Formula & Space group & System & experiment & Theory & Result \\
\hline
InGa & #221 & - & - & r2SCAN meta-GGA & mean atomic volume 22.5 Å3/atom \\
SbSBr & Pnma & +2.25% biaxial strain in the (001) plane & unstrained SbSBr (SbSI type, Pnma): band gap 2.22 eV & HSE06@PBE & calculated electronic band gap 2.22 eV \\